Calculated properties

r2SCAN molecular dynamics run on chlorinated α-Al2O3(0001), with 5.1 terminal Cl and 5.1 bridging OH per nm², recoil ejection of AlCl from the surface, kick along the outward normal to the group fragment of 1 Al and 1 Cl as a whole, which has 3 Al-O bonds to the surface and whose Al lies 2.09 Å below the highest atom, 1.37 nm² cell at 0 K, one trajectory after a recoil of 20.64 eV finished: rise of the fragment of 1 Al and 1 Cl (at 65.26 fs) = 3.54 Å